{"formula": "monoclinic ordered Ta₀.₅Nb₀.₅N", "sg": "No. 8", "xc": "DFT (r2SCAN)", "atomic volume [Å^3/atom]": 13}
{"formula": "orthorhombic Sn₂Hg₆Se₆TeS", "sg": "No. 44", "xc": "optPBE-vdW", "remark": "doubtful: it includes the strain energy of another functional's geometry", "E_form [eV per atom]": -0.1}
{"formula": "hexagonal Pd₂Co₃In₃", "sg": "No. 189", "xc": "DFT (r2SCAN)", "ρ [g/cm³]": 9.104, "average distance from each atom to its closest neighbor [Å]": 2.556, "a-axis length [Å]": 6.356, "lattice parameter c [Å]": 3.826, "mean distance between the cobalt site and the 12 closest atoms [Å]": 2.932}
{"formula": "AuBi", "sg": "P63/mmc", "xc": "optB88-vdW", "atomic volume [Å^3/atom]": 27}
{"formula": "rhombohedral GaCoF₆", "sg": "No. 148", "case": "ε_[0001] = -1.5%, uniaxial", "xc": "v2-sregTM", "magnetic moment per atom [μB per atom]": 0.5}
{"formula": "orthorhombic Li₃Ba₂SrAsSb₂", "sg": "No. 38", "xc": "SCAN", "remark": "doubtful: it includes the strain energy of another functional's geometry", "E_form [eV per atom]": -1.0}
{"formula": "trigonal In₃PAs₂", "sg": "No. 164", "xc": "DFT (r2SCAN)", "a-axis length [Å]": 3.965, "lattice parameter c [Å]": 9.792, "ρ [g/cm³]": 6.542, "average distance from each atom to its closest neighbor [Å]": 2.793}
{"formula": "trigonal Nb₃MoAl₂B₂", "sg": "No. 156", "xc": "DFT (PBEsol)", "remark": "without LO-TO splitting", "highest-frequency Γ mode without LO–TO splitting [1/cm]": 682}
{"formula": "tetragonal LiSr₂AuO₄", "sg": "No. 123", "case": "biaxially strained by +2% in the (001) plane", "xc": "hybrid DFT (HSE06)", "theoretical min. direct gap [eV]": 2.951, "hole effective mass (harmonic mean over directions) [mₑ]": 1.377, "strain energy per atom [meV atom⁻¹]": 8.958, "mean biaxial stress (tension positive) [GPa]": 5.226}
{"formula": "rhombohedral Mo₃Co₃Cu", "sg": "No. 160", "case": "at 4 GPa", "xc": "DFT (r2SCAN)", "near-Fermi-level density of states (DOS, window half-width ≈ 0.2 eV) [states/eV per atom]": 0.776, "spin polarisation of the electronic states near the Fermi level [%]": -22.13, "largest single-site spin moment (m_max) [Bohr magnetons]": 1.697}
{"formula": "Tl5AuO2Se", "sg": "P4/mmm", "xc": "MACE-MPA-0 (machine-learned potential)", "atomic volume [Å^3/atom]": 30}
{"formula": "rhombohedral CuCN", "sg": "No. 160", "xc": "HSE06+D3", "remark": "doubtful: it relaxed to a cell whose proportions differ from the given one's by over 8%", "single-crystal elastic constant C44 [GPa]": 0.19}
{"formula": "Y3IrAl3SnGe", "sg": "P-6", "xc": "rev-vdW-DF2", "near-Fermi-level density of states (DOS, window half-width ≈ 0.2 eV) [states/eV per atom]": 0.256}
{"formula": "monoclinic Au₄Mn₂Li₃", "sg": "No. 12", "xc": "hybrid DFT (HSE06)", "near-Fermi-level density of states (DOS, window half-width ≈ 0.2 eV) [states/eV per atom]": 0.290, "spin polarisation of the electronic states near the Fermi level [%]": -22.49, "largest single-site spin moment (m_max) [Bohr magnetons]": 4.521}
{"formula": "monoclinic C₇H₈N₄S", "sg": "No. 4", "case": "biaxially strained by -1% in the (001) plane", "xc": "rVV10", "strain energy per atom [meV atom⁻¹]": 0.055, "mean biaxial stress (tension positive) [GPa]": -0.320}
{"formula": "tetragonal Sc₄SnSiS₂", "sg": "No. 119", "xc": "DFT (r2SCAN)", "E_form [eV per atom]": -1.4}